Calculations on La3LuO6 (Pm) (+3.6% shear strain between [001] and [010]) with DFT-PBE yield a computed smallest direct gap of 4.054 eV.

With GW (G₀W₀@PBE), we obtain for ordered ZnSn0.5Si0.5O3 (R3) (+2.4% equibiaxial strain in (0001)) a computed smallest direct gap of 3.934 eV.